Calculated properties

## paraelectric hexagonal YMnO<sub>3</sub>
DFT-LDA results
maximum local spin moment: 3.417 Bohr magnetons
experiment: YMnO3 (hexagonal, P63cm): ordered moment 3.3 μB (for Mn, 10 K, neutron powder diffraction)